First-principles data

DFT (PBEsol) gives a (011̄5)-oriented CoNiSi₄ surface (space group R3̄m) (spin polarisation off) a specific surface energy of 1.78 J/m².
r2SCAN+rVV10 predicts that a (103)-oriented ZrTa₂C₂ surface (space group Immm) has a specific surface energy of 2.48 J/m².
DFT (r2SCAN) gives a (100)-oriented Ca₇ZnV₈O₁₆ surface (space group C2/m) (remark: may be polar) a specific surface energy of 1.02 J/m².
r2SCAN+rVV10 predicts that a (001)-oriented orthorhombic perovskite potassium calcium trichloride surface has a specific surface energy of 0.41 J/m².
DFT (r2SCAN) predicts that the (010) surface of La2Ni9Al (space group Cmmm) has a specific surface energy of 1.76 J/m².
DFT (r2SCAN) predicts that a (102)-oriented famatinite-type In₀.₂₅Ga₀.₇₅P surface (space group I4̄2m) has a specific surface energy of 0.84 J/m².
DFT (r2SCAN) gives the (011) surface of BaSnS3 (space group Pnma) a specific surface energy of 0.40 J/m².
DFT (r2SCAN) gives a (117)-oriented CaAu₂P₄ surface (space group Fddd) (remark: perhaps lowered by a distortion) a specific surface energy of 0.44 J/m².
DFT (r2SCAN) predicts that a (100)-oriented MnFeCo₆ surface (space group Amm2) has a specific surface energy of 2.44 J/m².
DFT (r2SCAN) gives the (131) surface of Sm3GaS6 (space group Cmc21) a specific surface energy of 0.69 J/m².
DFT (PBEsol) gives a (101̄1)-oriented Ti₂GaC MAX phase surface (space group P6₃/mmc) a specific surface energy of 2.33 J/m².
DFT (PBEsol) predicts that a (011)-oriented Ta₄Ni₉Cu₃ surface (space group Pmm2) (spin polarisation off) has a specific surface energy of 2.75 J/m².
DFT (r2SCAN) predicts that a (411)-oriented La₃Ag₃Bi₄ surface (space group I4̄3d) (remark: may be polar) has a specific surface energy of 0.87 J/m².
DFT (r2SCAN) predicts that the (001) surface of SrMg9Ag3 (space group C2/m) has a specific surface energy of 0.86 J/m².
DFT (PBEsol) predicts that a (211)-oriented cerium tetraboride surface (space group P4/mbm) has a specific surface energy of 2.34 J/m².
DFT (r2SCAN) gives a (112)-oriented ordered Ta₀.₈₇₅Nb₀.₁₂₅ surface (space group I4/mmm) a specific surface energy of 2.70 J/m².
r2SCAN+rVV10 gives a (310)-oriented elemental phosphorus surface (space group C2/m) a specific surface energy of 0.14 J/m².
DFT (r2SCAN) predicts that a (110)-oriented TaNb₆Au surface (space group Pm3̄) has a specific surface energy of 2.52 J/m².
r2SCAN+rVV10 gives a (010)-oriented LaC₂IO₆ surface (space group C2/c) a specific surface energy of 0.71 J/m².
r2SCAN+rVV10 gives the (001) surface of HfNb2C2 (space group Immm) a specific surface energy of 3.21 J/m².
r2SCAN+rVV10 gives the (11-24) surface of CePdAs (space group P63/mmc) a specific surface energy of 1.26 J/m².
r2SCAN+rVV10 gives the (101) surface of MgHgSi2P4 (space group I-4) a specific surface energy of 0.99 J/m².
r2SCAN+rVV10 gives the (110) surface of ScRu2Sb (space group Fm-3m) a specific surface energy of 2.13 J/m².
DFT (r2SCAN) predicts that a (203̄)-oriented La₈YSc₇O₂₄ surface (space group P1̄) has a specific surface energy of 1.22 J/m².
DFT (r2SCAN) gives the (11-20) surface of KMo3Se3 (space group P63/m) a specific surface energy of 0.25 J/m².
r2SCAN+U predicts that a (010)-oriented Mg₂MnNb₂O₈ surface (space group C2/c) has a specific surface energy of 1.07 J/m².
DFT (r2SCAN) gives a (100)-oriented polonium(IV) oxide surface (space group Fm3̄m) (remark: perhaps lowered by a distortion) a specific surface energy of 0.67 J/m².
DFT (r2SCAN) gives a (210)-oriented orthorhombic beryllium silicon nitride surface (space group Pna2₁) (remark: may be polar) a specific surface energy of 2.79 J/m².
DFT (r2SCAN) gives the (0001) surface of NaTaS2 (space group P63/mmc) (remark: may be polar) a specific surface energy of 1.09 J/m².
r2SCAN+rVV10 gives a (001)-oriented Ag₈Cd₄PdGe₃Te₁₂Se₄ surface (space group Cm) (remark: perhaps lowered by a distortion) a specific surface energy of 0.37 J/m².
DFT (r2SCAN) gives a (303̄1)-oriented CaPd₂Al₃ surface (space group P6/mmm) a specific surface energy of 1.30 J/m².
r2SCAN+rVV10 gives a (112̄3)-oriented lithium metaantimonate surface (space group R3c) (remark: may be polar) a specific surface energy of 1.91 J/m².